First-principles data

Task: estimate the PBEsol+D3(BJ) result for a two-dimensional crystal of SnS2 (tin disulfide) in R-3m, rhombohedral (1 layer).
Answer: E_vac − E_CBM 5.18 eV
Measurements on SnS2 (P-3m1) find an electron affinity of 4.16 eV (single crystal, 300 K, slight surface contamination, possible band bending, XPS and IPES).

Task: estimate the HLE16 result for a (10-10) slab of Li3YAs2 (about 11 Å thick (on the ordered crystal's own axes)).
Answer: E_vac − E_CBM 3.73 eV

Task: estimate the HISS result for the (11-20) surface of Hg2Zn3Se2Te3 in R3m (6.5 Å film).
Answer: E_vac − E_CBM 3.86 eV

Q: What does PBEsol give for the (010) surface of KSnH in P21/m (9.2 Å film)?
A: The E_vac − E_CBM is 2.80 eV.

Task: estimate the MS0 result for the Fr4HfTe4 (110) surface in I-42m, tetragonal (16.4 Å film).
Answer: E_vac − E_CBM 1.55 eV

Task: estimate the rMS-RPBEl result for a two-dimensional crystal of ordered Sb2S1.5Te1.5 in P2/m, monoclinic (1 layer).
Answer: E_vac − E_CBM 4.76 eV

Task: estimate the TM result for the (010) surface plane of CaO2 (calcium peroxide) in Pna2_1, orthorhombic (5.4 Å film) (remark: doubtful: the run may have ended in a false, metastable or unconverged electronic or spin state).
Answer: E_vac − E_CBM 2.19 eV

Q: What does r2SCAN give for the GaAlNAs (100) surface in Pmn2_1, orthorhombic (8.7 Å film)?
A: The E_vac − E_CBM is 3.75 eV.

Q: What does PBEsol give for a (001) film of LaBiO4 (about 10 Å thick (on the ordered crystal's own axes), with S for the outermost O)?
A: The E_vac − E_CBM is 5.58 eV.

Q: What does r2SCAN give for the CsBeF3 (001) surface in P2_12_12_1, orthorhombic (6.5 Å film)?
A: The E_vac − E_CBM is 0.31 eV.

Task: estimate the mBEEF result for the Cd2HgS2Se (010) surface in Imm2, orthorhombic (8.4 Å film).
Answer: E_vac − E_CBM 4.54 eV

Task: estimate the HSE06 result for the (110) surface plane of RaF2 (radium fluoride) in Fm-3m, cubic (6.7 Å film).
Answer: E_vac − E_CBM 0.71 eV